Calculated properties

r2SCAN meta-GGA predicts that Ca8PdPt5 (space group I-4) has an average partial charge on calcium by Bader partitioning of 1.34 e, an average partial charge on palladium by Bader partitioning of -1.56 e and an average partial charge on platinum by Bader partitioning of -1.83 e. r2SCAN meta-GGA predicts that Fr2GeTe3O12 (space group R-3m) has an electric field gradient Vzz at Fr of 3.60 ×10²¹ V/m², an EFG asymmetry (Fr) of 0.00, an electric field gradient Vzz at Ge of -1.62 ×10²¹ V/m², an EFG asymmetry (Ge) of 0.00, a magnitude of the Ge quadrupole coupling constant of 7.66 MHz and a position of the highest-frequency peak in the germanium NQR spectrum of 1.28 MHz. r2SCAN meta-GGA gives InPuOS2 (space group P4/nmm) an atomic volume of 19 Å^3/atom. r²SCAN+rVV10 predicts that CuC10N4H4S4Cl2 (space group P-1) has a Néel temperature TN of 1.8 K, a magnetic ordering temperature in the mean-field approximation of 4.4 K, a θCW of -4.4 K, a magnon bandwidth of 2.3 meV and a highest magnon speed of 2.0 km s⁻¹. r²SCAN+rVV10 gives K2GaNpCl6 (space group R3) a magnetic moment per atom of 0.4 μ_B/atom. r²SCAN+rVV10 gives Sc5SbTe4 (space group Immm) an unscreened Drude ħω_p of 4.57 eV, a minimum principal-axis bare plasma energy ħω_p,min of 4.44 eV, an energy of the lowest-lying plasmon of 16.92 eV, a solar absorptivity of the opaque material of 56 %, a visible light transmittance of a 10 nm film of 58 % and a bandwidth of hyperbolic dispersion of 0.00 eV. r2SCAN meta-GGA predicts that Ca2Cu4Ga3Sn (space group P-4m2) has a Re(ε) at 633 nm of -16 and an imaginary part of the dielectric function at 633 nm of 16. r2SCAN meta-GGA gives TiTaAlC (space group P6_3mc) an unscreened Drude ħω_p of 3.82 eV, a minimum principal-axis bare plasma energy ħω_p,min of 3.64 eV, an energy of the lowest-lying plasmon of 19.03 eV, a solar absorptivity of the opaque material of 49 %, a visible light transmittance of a 10 nm film of 32 % and a bandwidth of hyperbolic dispersion of 0.00 eV. r2SCAN meta-GGA predicts that Nb3Se5 (space group P1) has a formation energy per atom of -1.0 eV atom⁻¹. When Lu (P63/mmc) is measured, the bulk modulus is 47.6 GPa (hcp). r2SCAN meta-GGA predicts that hexagonal close-packed lutecium has a compression modulus of 48 GPa. r²SCAN+rVV10 gives AlSCl7 (trichlorosulfonium tetrachloroaluminate) (space group Pc) a hole mass 4° off the c-axis of 2.8 m_0, a m*h,b of 11 m_0 and a hole eff. mass (4° from bc-plane normal) of 14 m_0. r2SCAN meta-GGA gives Mg3Pd2Pt (space group P-3m1) an atomic volume of 16 Å^3/atom. r²SCAN + SOC predicts that RbIn(CO3)2 (space group R-3) has a valence-band spin splitting of 0.00 meV, a k-linear spin-splitting coefficient of the valence band of 0.00 eV Å, an energy separation of the spin-split conduction bands of 0.00 meV and a conduction-band spin-splitting coefficient α of 0.00 eV Å. r2SCAN meta-GGA predicts that Pu2CuSi2 (space group C2/m) has a worst-axis ρ0λ of 65.6 ×10⁻¹⁶ Ω m² and a spin polarization of the current of 3 %. r2SCAN meta-GGA predicts that Fe6CoRh (space group Cmmm) has a 3d-projected electron count per Fe site in the occupied bands of 6.7, a band center ε_3d − EF of occupied Fe states of -2.67 eV, a 3d-projected electron count per Co site in the occupied bands of 7.8, a band center ε_3d − EF of occupied Co states of -2.60 eV, a 4d-projected electron count per Rh site in the occupied bands of 8.4 and a band center ε_4d − EF of occupied Rh states of -3.27 eV. r²SCAN+rVV10 gives SrBi (space group C2/m) an atomic volume of 37 Å^3/atom.